Os3(CO)10H2 crystal, molecular solid crystallizing in P-1, primitive cell containing 2 formula units
functional: rev-vdW-DF2
remark: this method missed its lab check on differences between like compounds; probably too high, as the crystal has no thermal expansion or disorder
ΔS_subl (T = 298 K, P = 1 bar): 249 J/(mol K)

solid C9H20BN (SMILES [BH3-][N+]12CCCCC1CCCC2), crystalline molecular solid, Pnma symmetry, primitive-cell Z = 4
functional: rev-vdW-DF2
remark: this method missed its lab check on differences between like compounds; probably too high, as the crystal has no thermal expansion or disorder
ΔS_subl (T = 298 K, P = 1 bar): 194 J/(mol K)

solid Cr(C10H9)2 (C10H9 has SMILES Cc1cc2cccc[c-]2c1), molecular solid crystallizing in P21/c, primitive cell containing 2 formula units
functional: rev-vdW-DF2
remark: this method missed its lab check on differences between like compounds; probably too high, as the crystal has no thermal expansion or disorder
ΔS_subl (T = 298 K, P = 1 bar): 226 J/(mol K)

sublimation Ga2(C4H11OSi)2(CH2SiMe3)4(s) → Ga2(C4H11OSi)2(CH2SiMe3)4(g) (C4H11OSi has SMILES C[Si](C)(C)C[O-], CH2SiMe3 has SMILES C[Si](C)(C)[CH2-]), molecular solid crystallizing in P-1, primitive cell containing 2 formula units
functional: rev-vdW-DF2
remark: this method missed its lab check on differences between like compounds; probably too high, as the crystal has no thermal expansion or disorder
ΔS_subl (T = 298 K, P = 1 bar): 303 J/(mol K)

sublimation Ti2(iPr-amd)2Cl6(s) → Ti2(iPr-amd)2Cl6(g), molecular solid crystallizing in P21/c, primitive cell containing 2 formula units
functional: rev-vdW-DF2
remark: this method missed its lab check on differences between like compounds; probably too high, as the crystal has no thermal expansion or disorder
ΔS_subl (T = 298 K, P = 1 bar): 250 J/(mol K)

sublimation 1/2 Bi2(Et)4(s) → BiC4H10(g), molecular solid crystallizing in P21/c, primitive cell containing 2 formula units
functional: rev-vdW-DF2
remark: this method missed its lab check on differences between like compounds; probably too high, as the crystal has no thermal expansion or disorder
ΔS_subl (T = 298 K, P = 1 bar): 204 J/(mol K)

solid Os(tfac)2(CO)2, molecular crystal, P-1, Z = 2 per primitive cell, hypothetical packing taken from the Ru analogue, ordered model of a disordered structure
functional: rev-vdW-DF2
remark: this method missed its lab check on differences between like compounds; probably too high, as the crystal has no thermal expansion or disorder
ΔS_subl (T = 298 K, P = 1 bar): 238 J/(mol K)

solid Fe(C8H13SeSi)(C5H5) (C8H13SeSi has SMILES C[Si](C)(C)[Se]c1ccc[cH-]1), molecular crystal, space group Pnma, 4 formula units per primitive cell
functional: rev-vdW-DF2
remark: this method missed its lab check on differences between like compounds; probably too high, as the crystal has no thermal expansion or disorder
ΔS_subl (T = 298 K, P = 1 bar): 236 J/(mol K)